Simulation summary

| compound | space group | system | functional | remark | ⁵³Cr isotropic hyperfine parameter a [MHz] | ⁵³Cr dipolar hyperfine coupling A_dip (A∥ = A_iso + 2A_dip) [MHz] |
|---|---|---|---|---|---|---|
| 3C-SiC | - | Cr_Si, 3C polytype, charge 0, spin 1, about Td symmetry, nucleus: Cr with 4 C at 1.95 Å, part of the defect and with the most spin | DD-PBE0 on HSE06 geometries | transition-metal guests' couplings missed their lab check; the orbital term is left out, and may be large | 16.4 | 0.00 |
| cubic GaAs | - | Cr_Ga, charge -1, spin 2, about Cs symmetry, nucleus: Cr with 4 As at 2.48 to 2.51 Å, part of the defect and with the most spin | DD-PBE0 on HSE06 geometries | transition-metal guests' couplings missed their lab check; the orbital term is left out, and may be large | 11.9 | -3.16 |
| monoclinic ZrO₂ | No. 14 | Cr_Zr, charge 0, spin 1, about C1 symmetry, nucleus: Cr with 6 O at 1.79 to 2.33 Å, part of the defect and with the most spin | DD-PBE0 on HSE06 geometries | transition-metal guests' couplings missed their lab check; the orbital term is left out, and may be large | 28.9 | -12.7 |